According to HSE06 hybrid DFT, Ir_{Ga} in α-gallium nitride (charge 0, spin 1, about Cs symmetry) has a net spin on all the Ga atoms of 0.12 electrons, a net spin on all the Ir atoms of 1.25 electrons and a net spin on all the N atoms of 0.63 electrons.